DFT results

[optB86b-vdW] BaAg3Sn (Fmm2): density of states within about 0.4 eV of the Fermi level = 0.445 states/eV per atom
[evGW0@r2SCAN] kesterite-type ZnCu2SiTe4: calculated smallest direct gap = 1.265 eV [lab value: ZnCu2SiTe4 (stannite, I-42m): band gap = 1.47 eV (300 K, direct)]
[DFT (PBEsol)] Al5IrRh4 (P4/mmm): bulk modulus = 219 GPa
[DFT (PBEsol)] MoSi2-type PdTi2 (I4/mmm), -2.25% [100] uniaxial strain: density of states within about 0.2 eV of the Fermi level = 0.664 states/eV per atom, mean Fermi velocity = 3.923 10⁵ m/s, energy relative to the unstrained cell = 4.138 meV/atom, uniaxial stress, positive in tension = -3.486 GPa